Computed values

formula  case  theory  remark  result
(101)-oriented alpha-cristobalite SiO2 with a silanol number of 4.9 OH/nm2 (all single silanols)  reaction O-H* + O-Ta(NMe2)4* → (O)2Ta(NMe2)3* + HNMe2 (later ligand exchange; following O-H* + Ta(NMe2)5 → O-Ta(NMe2)4* + HNMe2; the grafted Ta is bonded to one O of the surface), 1.63 nm² supercell  HSE06-D3(BJ)//r2SCAN+rVV10  r2SCAN+rVV10 missed its lab check on barriers  activation energy, greatest rise from a minimum to a saddle point 0.37 eV; reverse barrier from the adsorbed products 1.16 eV; overall barrier for reaction and desorption, taken as the largest uphill energy difference from any earlier to any later state 0.53 eV
Si(100)-(2×1), with one F on each dimer atom  etch step (*Si)2(*SiF)GeF → the surface without it + GeF2(g) (GeF2 leaving, with its neighbour's F; Ge in place of the reacting Si atom), 1.18 nm² cell  rev-vdW-DF2//r2SCAN+rVV10  r2SCAN+rVV10 missed its lab check on barriers; for the first to leave a perfect terrace; the products lie above the transition state; the saddle covers only part of the step  activation energy 1.76 eV
Ge(111), with one H on each top Ge atom  etch step (*Ge)Ge(OH)3 + H2O(g) → *GeH + Ge(OH)4(g) (H2O breaking the last Ge-Ge back bond), 1.25 nm² cell  r2SCAN+rVV10  this method missed its lab check on barriers  ΔE‡ relative to the adsorbed reactants 1.78 eV; transition-state energy minus the sum of the isolated reactant energies 1.25 eV; reverse barrier from the adsorbed products 1.15 eV
(100)-(2×1) Si0.5Ge0.5 with one H on each dimer atom  etch step H(g) → H (on its neighbour Si), with the surface's Ge-Si parted (the first reaction of H• near the Ge-Si back bond of (*Si)2GeH2; once the site has reacted with 1 H2), near the site: one Si atom starts bonded to Si at 2.36, Ge at 2.38, Ge at 2.39, Ge at 2.40 Å, 1.22 nm² cell  r2SCAN+rVV10  this method missed its lab check on barriers; another bond may react more easily; no saddle was found; one random arrangement of the alloy; semilocal DFT tends to lower or remove radicals' barriers  activation energy from the initial state 0.00 eV
α-Al2O3(1-102) covered by 4.1 terminal OH and 4.1 bridging OH groups per nm²  etch step *Al + *OH + HF(g) + H2O(g) → *Al-F + H2O(g) + H2O(g) (HF turning OH into H2O, with H2O as the proton's relay), 1.22 nm² surface cell  RPBE//r2SCAN+rVV10  not checked against measurements; a higher saddle may lie on the way; the barrier may be largely the molecule's release from another site; the saddle covers only a later part of the step  ΔE‡ relative to the adsorbed reactants 0.78 eV; transition-state energy minus the sum of the isolated reactant energies -0.77 eV; overall reaction barrier, taken as the greatest climb from any state to a later one on the energy profile including desorption 2.11 eV
OH-covered wurtzite ZnO(0001) with 5.6 bridging OH groups per nm²  reaction O-H* + InMe2(dmp) → O-InMe(dmp)* + CH4 (first ligand exchange; dmp = 3-dimethylaminopropyl), 1.08 nm² surface cell  HSE06-D3(BJ)//r2SCAN+rVV10  r2SCAN+rVV10 missed its lab check on barriers; the polar slab has an unscreened field  ΔE‡ (from an intermediate) 1.05 eV; ΔE‡ measured from the infinitely separated reactants -0.88 eV; reverse barrier from the adsorbed products 1.09 eV
hydroxylated m-HfO2(-111) (2.3 terminal OH nm⁻², 2.3 bridging OH nm⁻²)  reaction O-Ta(NtBu)(NEt2)2* + H2O → O-Ta(NtBu)(NEt2)(OH)* + HNEt2 (co-reactant's ligand exchange; following O-H* + Ta(NtBu)(NEt2)3 → O-Ta(NtBu)(NEt2)2* + HNEt2; the grafted Ta is bonded to two O of the surface), 1.31 nm² surface cell  r2SCAN+rVV10  this method missed its lab check on barriers; a higher saddle may lie on the way; the barrier may be largely the molecule's release from another site  forward reaction barrier from the adsorbed state 1.08 eV; ΔE‡ measured from the infinitely separated reactants -0.19 eV; Ea,rev (from an intermediate) 1.03 eV
3C-SiC(001)-2×1, otherwise covered with H  reaction CH3* + H* → CH4(g) (recombinative desorption) at the two atoms of one dimer (Si-CH3 and Si-H), 1.52 nm² surface cell  r2SCAN+rVV10  this method missed its lab check on barriers; a higher saddle may lie on the way; other bonds change too  activation energy 3.57 eV; reverse barrier from the adsorbed products 0.92 eV